r²SCAN+rVV10 gives EtSH adsorbed on amorphous SiO2 with 4.1 F per nm² (coverage 0.69 per nm², intact) (remark: one small patch, and a learned potential made the glass; the surface is metastable, as it has a lower form) a shortest non-bonded adsorbate S to surface F distance of 3.08 Å.